Computed values

[r²SCAN] Ag3CuS2 in No. 1: density of states effective mass for electrons = 0.34 m_e, effective density of states in the conduction band at room temperature = 5e+18 cm^-3, energy offset of the second conduction band from the first = 0.32 eV, mh* = 0.64 m_e, valence-band density-of-states effective mass = 0.79 m_e, effective valence band density of states (300 K) = 1.8e+19 cm^-3
[r²SCAN] La2PdGa7 in No. 99: volume per atom = 20 Å³ per atom